According to optB88-vdW//r²SCAN+rVV10, the reaction [C4H7O]* + Hf(NMe2)4 → NMe2* + [C4H7O]Hf(NMe2)3* (Hf(NMe2)4 = tetrakis(dimethylamido)hafnium) at a full inhibitor layer of butanal (bound by butanal → C4H7O* + ½ H2; 6.1 per nm²) on bare Co(0001) surface (supercell area of 1.47 nm²) (remark: not checked against measurements; from a constrained structure, not a true saddle) has a transition-state energy referenced to the reactants at infinite separation of 6.28 eV and a ΔE‡ (from the adsorbed state) of 7.06 eV.

According to r²SCAN+rVV10, the reaction Ta(NtBu)(NMe2)3 → C10H26N4Ta* + H* (by C-H scission; Ta(NtBu)(NMe2)3 = (tert-butylimido)tris(dimethylamido)tantalum) at a full inhibitor layer of aniline (bound by aniline → C6H6N* + ½ H2; 5.4 per nm²) on bare Cu(111) (1.48 nm² cell) (remark: not checked against measurements; a surface atom is drawn up, over an unknown barrier; from a constrained structure, not a true saddle) has a transition-state energy referenced to the reactants at infinite separation of 2.68 eV, a ΔE‡ (from the adsorbed state) of 3.38 eV and a change in transition-state energy on inhibition, inhibited minus uninhibited, most favourable site on each surface of 3.69 eV.

According to transition-state theory on rev-vdW-DF2//r²SCAN+rVV10, (dimethylamino)dimethyl(3,3,3-trifluoropropyl)silane adsorbed on a-HfO2 (6.7 OH/nm²) (supercell area of 1.19 nm²) (remark: not checked against measurements; one patch of a glass that a learned potential made) has an Arrhenius activation energy E_a,des for desorption of the intact molecule, T = 250 °C of 0.91 eV, a log10 of the molecular desorption rate constant in s⁻¹ at 150 °C of 9.3, a log10 of the molecular desorption rate constant in s⁻¹ at 250 °C of 11.4 and a log10 of the molecular desorption rate constant in s⁻¹ at 350 °C of 12.8.

At the transition-state theory on rev-vdW-DF2//r²SCAN+rVV10 level, the reaction O-H* + Ru(tmm)(CO)3 → O-Ru(CO)3(tmm·H)* (Ru(tmm)(CO)3 = tricarbonyl(trimethylenemethane)ruthenium) at a full inhibitor layer of (dimethylamino)trimethylsilane (bound by SiMe3(NMe2) + H* → SiC3H9* + C2H7N; 2.5 per nm²) on α-cristobalite SiO2(101) surface with a single-silanol density of 4.9 nm⁻² (1.63 nm² supercell, gas pressure 10 Pa) (remark: not checked against measurements; from a constrained structure, not a true saddle; with estimated vibrations) shows an E_a(from adsorbed state, 250 °C) in the Arrhenius rate law of 2.36 eV, a log k (base 10, k in s⁻¹) for the surface reaction from the adsorbed state at 250 °C of -10.3, a log10 of the rate constant of the reverse reaction in s⁻¹ at 250 °C of 5.5 and a log₁₀ of the forward reaction rate per surface site (s⁻¹) at 250 °C, back reaction ignored of -20.9.

At the r²SCAN+rVV10 level, the reaction Si-H* + PH2(tBu) → Si-PH(tBu)* + H2 (PH2(tBu) = (tert-butyl)phosphine) on Si0.5Ge0.5(100)-(2×1), with one H on each dimer atom (1.22 nm² cell) (remark: one random arrangement of the alloy) shows a d_P-Si (new bond, product state) of 2.27 Å.

According to optB88-vdW//r²SCAN+rVV10, the reaction O-H* + MoCl5 → O-MoCl4* + HCl at a full inhibitor layer of bis(dimethylamino)dimethylsilane (bound by SiMe2(NMe2)2 + H* → SiC4H12N* + C2H7N; 2.0 per nm²) on a-MoO3 with 4.1 OH/nm² (Mo native oxide model) (supercell area of 1.46 nm²) (remark: not checked against measurements; a structure isn't fully relaxed; from a constrained structure, not a true saddle; its electronic state is in doubt; one patch of a glass that a learned potential made) has a ΔE‡ (from the adsorbed state) of 0.51 eV.

At the transition-state theory on ωB97M-V//r²SCAN+rVV10 level, the reaction Co(C5H5)* + H2 → CoH(C5H5)* + H* (with that H on an atom that held the fragment) on amorphous Al2O3 with 7.2 OH per nm², carrying the product of O-H* + CoCp2 → O-Co(C5H5)* + CpH (1.11 nm² cell, gas at 10 Pa) (remark: not checked against measurements; includes a rearrangement of the surface; its electronic state is in doubt; one patch of a glass that a learned potential made; the precursor's own reaction is doubtful; the product can fall back, so it assumes a further step that takes 1 s; the product is barely a minimum; the reference surface isn't in its lowest form; the slab has a lower form; with estimated vibrations) shows a log10(net TOF / s⁻¹) at 150 °C, without competing reactions of -17.1, a log10(net TOF / s⁻¹) at 250 °C, without competing reactions of -16.1, a log10(net TOF / s⁻¹) at 350 °C, without competing reactions of -15.5 and a log10(net TOF / s⁻¹) at 450 °C, without competing reactions of -15.1.

At the optB88-vdW//r²SCAN+rVV10 level, the reaction O-H* + MoF6 → O-MoF5* + HF (with that O pulled off the surface in the product's settled form) on OH-terminated wurtzite ZnO(0001) with a bridging hydroxyl density of 5.6 nm⁻² (supercell area of 1.08 nm²) (remark: r2SCAN+rVV10 missed its lab check on barriers; includes a rearrangement of the surface; the polar slab has an unscreened field; the saddle may be that of another motion) shows a ΔE‡ (from the adsorbed state) of 0.95 eV.

At the optB88-vdW//r²SCAN+rVV10 level, the reaction HfCl4 → HfCl3* + Cl* at a full inhibitor layer of (dimethylamino)trimethylsilane (bound by SiMe3(NMe2) → SiC5H14N* + ½ H2; 1.9 per nm²), less one molecule per cell, on bare Ir(111) surface (supercell area of 1.59 nm²) (remark: not checked against measurements) shows a transition-state energy referenced to the reactants at infinite separation of -1.85 eV, a ΔE‡ (from the adsorbed state) of 0.35 eV, a change in transition-state energy on inhibition, inhibited minus uninhibited, most favourable site on each surface of -0.56 eV and an E(adsorbed products) − E(separated reactants) of -1.95 eV.

According to r²SCAN+rVV10, the reaction [C4H9S]* + MoO2(acac)2 → acac* + [C4H9S]MoO2(acac) (MoO2(acac)2 = bis(acetylacetonato)dioxomolybdenum) at a full inhibitor layer of butanethiol (bound by BuSH → C4H9S* + ½ H2; 5.6 per nm²), less one molecule per cell, on clean (100)-oriented TiN surface (supercell area of 1.78 nm²) (remark: not checked against measurements; other bonds change too; the reference layer relaxed to a lower form) has a ΔE_rxn (separated reactants → separated products) of 0.78 eV.

At the transition-state theory on r²SCAN+rVV10 level, bis(cyclopentadienyl)dimethylhafnium adsorbed on a full inhibitor layer of acetylacetone (enol) (bound by Hacac → C5H7O2* + ½ H2; 2.5 per nm²), less one molecule per cell, on bare Ru(0001) surface (supercell area of 1.57 nm²) (remark: not checked against measurements; with estimated vibrations) shows an Arrhenius activation energy E_a,des for desorption of the intact molecule, T = 250 °C of 1.35 eV, a log10(A_des / s⁻¹) for molecular desorption at 250 °C of 20.3, a log10 of the molecular desorption rate constant in s⁻¹ at 150 °C of 4.2, a log10 of the molecular desorption rate constant in s⁻¹ at 250 °C of 7.3 and a log10 of the molecular desorption rate constant in s⁻¹ at 350 °C of 9.4.

At the transition-state theory on r²SCAN+rVV10 level, the reaction Y(MeCp)3 → C18H20Y* + H* (by C-H scission; Y(MeCp)3 = tris(methylcyclopentadienyl)yttrium) at a full inhibitor layer of (dimethylamino)trimethylsilane (bound by SiMe3(NMe2) → SiC5H14N* + ½ H2; 2.0 per nm²), less one molecule per cell, on bare W(110) surface (1.48 nm² supercell, gas pressure 10 Pa) (remark: not checked against measurements; with estimated vibrations) shows an E_a(from adsorbed state, 250 °C) in the Arrhenius rate law of 1.12 eV, a log₁₀ of the Arrhenius prefactor for the surface reaction starting from the adsorbed state, in s⁻¹, at 250 °C of 13.1, a log k (base 10, k in s⁻¹) for the surface reaction from the adsorbed state at 250 °C of 2.3, a log10 of the rate constant of the reverse reaction in s⁻¹ at 250 °C of 1.8 and a log10 of the reaction probability at 250 °C of 0.0.

According to ωB97M-V//r²SCAN+rVV10, tricarbonyl(trimethylenemethane)ruthenium adsorbed on Si(100)-(2×1), with one Cl on each dimer atom (1.18 nm² cell) (remark: not checked against measurements) has a molecular adsorption energy (negative if bound) of -0.40 eV.

At the transition-state theory on r²SCAN+rVV10 level, the reaction Ru(PhEt)(Et-chd·H)* + H2 → Ru(Et-chd·H)(H2)* + PhEt (with the co-reactant's H-H bond parted) on amorphous TiO2 with 4.1 OH per nm², carrying the product of O-H* + Ru(PhEt)(Et-chd) → O-Ru(PhEt)(Et-chd·H)* (1.46 nm² cell, gas at 10 Pa) (remark: not checked against measurements; a lower path may exist; an approximate top, which may be no true saddle; one patch of a glass that a learned potential made; the precursor's own reaction is doubtful) shows an E_a(from adsorbed state, 250 °C) in the Arrhenius rate law of 1.28 eV, a log k (base 10, k in s⁻¹) for the surface reaction from the adsorbed state at 250 °C of -0.5 and a log10 of the reaction probability at 250 °C of -13.2.

According to transition-state theory on r²SCAN+rVV10, the reaction MoO2Cl2 → MoO2Cl* + Cl* on bare Rh(111) surface (0.99 nm² supercell, gas pressure 10 Pa) (remark: this method missed its lab check on sticking probabilities; an upper limit; no saddle was found; r2SCAN+rVV10's magnetism here may be an artefact) has a log10(net TOF / s⁻¹) at 150 °C, without competing reactions of 4.3, a log10(net TOF / s⁻¹) at 250 °C, without competing reactions of 4.2, a log10(net TOF / s⁻¹) at 350 °C, without competing reactions of 4.2 and a log10(net TOF / s⁻¹) at 450 °C, without competing reactions of 4.1.

At the r²SCAN+rVV10 level, the reaction N-H* + Hf(NMe2)4 → N-Hf(NMe2)3* + HNMe2 (Hf(NMe2)4 = tetrakis(dimethylamido)hafnium) at a full inhibitor layer of 1,2-ethanedithiol (bound by ethanedithiol + NH2* → C2H5S2* + NH3; 3.4 per nm²) on a-Si3N4 with 4.3 NH2/nm² and 4.3 NH/nm² (supercell area of 1.16 nm²) (remark: not checked against measurements; its edge-sharing tetrahedra may be unusually reactive; one patch of a glass that a learned potential made; the reference layer relaxed to a lower form; the slab has a lower form) shows an E(adsorbed products) − E(separated reactants) of 0.94 eV.